Computed values

BaMgSi3 [I-4m2]
functional: PET-OMAD-S (machine-learned potential)
remark: doubtful: it relaxed to a cell whose proportions differ from the given one's by over 8%
lowest optical phonon frequency at Γ (imaginary shown as negative): 105.7 cm-1